Simulation summary

Crystal; Symmetry; Theory; Small-sphere absorption in water over the 400–700 nm range [μm²/μm³]; Small-sphere absorption in water over the 700–1350 nm range [μm²/μm³]
Zr₂Ti₃Ru; R3̄m, rhombohedral; r2SCAN meta-GGA; 11; 4.6
Cu₃As; I4̄3d, cubic; r2SCAN meta-GGA; 17; 5.1
Y₂IrAg; Fm3̄m, cubic; r2SCAN meta-GGA; 22; 9.5
EuSi; Cmcm; r2SCAN meta-GGA; 12; 7.5
Ca₄Tl₃Sn; P4/mmm, tetragonal; r2SCAN meta-GGA; 33; 3.4
LaAu₃Zn₂; Cmcm, orthorhombic; r2SCAN meta-GGA; 21; 5.0
La₂IrGa₃; Cm, monoclinic; r2SCAN meta-GGA; 16; 4.9
Mg₂Ni₇Al₁₂; P6̄, hexagonal; r2SCAN meta-GGA; 13; 4.5
RhCuAl₂; Cmme, orthorhombic; r2SCAN meta-GGA; 10; 2.5
PaHSeI; R3m; r²SCAN+rVV10; 1.9; 1.7
La2Pd4CuAs3; P-4m2; r2SCAN meta-GGA; 17; 7.7
AgAuZnAl; F4̄3m, cubic; r2SCAN meta-GGA; 12; 4.8
LaPd₂Sn; P6₃/mmc, hexagonal; r2SCAN meta-GGA; 20; 10
Y₆SbAs₂S₃; C2/m, monoclinic; r2SCAN meta-GGA; 12; 23
L21 Co₂CrAl; -; r2SCAN meta-GGA; 5.8; 4.8
Sr₂Ag₄In₃; Cmce, orthorhombic; r2SCAN meta-GGA; 26; 3.6
Bi₅O₂S₅; C2/m, monoclinic; r2SCAN meta-GGA; 5.9; 3.3
TiMn₃Co₄; Im3̄m, cubic; r2SCAN meta-GGA; 8.0; 6.4
YPt2Al2; I4/mmm; r2SCAN meta-GGA; 30; 3.7
Pb2P3O10; Cm; r2SCAN meta-GGA; 5.0; 7.7
Sr₃Pt₃Zn; Cmcm, orthorhombic; r2SCAN meta-GGA; 24; 8.8
Hf₂Pt₉Zn; P4/mmm, tetragonal; r2SCAN meta-GGA; 8.1; 3.1
NpZn₃P₃; P6₃/mmc, hexagonal; r2SCAN meta-GGA; 5.1; 3.9
Lu₃Ni₇B₂; P6₃/mmc, hexagonal; r2SCAN meta-GGA; 17; 4.2
Mg₂Pd₄InSb; R3̄m, rhombohedral; r2SCAN meta-GGA; 27; 4.4
EuCuSb; P6₃/mmc, hexagonal; r2SCAN meta-GGA; 14; 2.2
SrLaAg₂; Fm3̄m, cubic; r2SCAN meta-GGA; 30; 12
Zr₃NiC; Cmcm, orthorhombic; r2SCAN meta-GGA; 18; 4.7
AgAu2Cd4; R-3m; r2SCAN meta-GGA; 20; 1.5
SrMgZnIn₂; I4mm, tetragonal; r2SCAN meta-GGA; 14; 6.0
SrAg₂AlSe₄; I222, orthorhombic; r²SCAN+rVV10; 6.8; 8.5
ZrPtAl₂; Pnma, orthorhombic; r2SCAN meta-GGA; 12; 3.4